r2SCAN gives Zr3Ti2Ge3 in P63/mcm an ε″ (interband, 3 eV) of 13 and an ε″ (interband, 5 eV) of 11.
r²SCAN+U+rVV10 gives K3AgMn2Br9 in P-3m1 a DOS at EF of 0.13 per eV per atom.
HSE06 gives Sr2ZnFeO6 in Fm-3m a theoretical energy band gap of 0.0 eV.
r2SCAN gives Mg2Pd6BP in P-1 a worst-axis resistivity scaling figure of merit ρ0 × λ of 31.5 ×10⁻¹⁶ Ω m².
r2SCAN gives Pd2Pt8Ge in C2/m an average interband ε₂ between 800 and 2500 nm of 81.
r²SCAN+rVV10 predicts that HoBr3 in C2/m has a nearest-neighbour Ho–Br distance of 2.77 Å.
r2SCAN gives Ca2MnAlSe5 in Cmc21 a heat of formation of -1.5 eV/atom.
r²SCAN shifted to the HSE06 gap gives KNpO2(CO3) in P63/mmc a RI (long-wavelength limit) of 1.70, a high-frequency dielectric constant ε∞ of 2.90, a 589 nm refractive index of 1.72, a birefringence in the long-wavelength limit of 0.144, a 589 nm birefringence of 0.148 and an Abbe value of 65.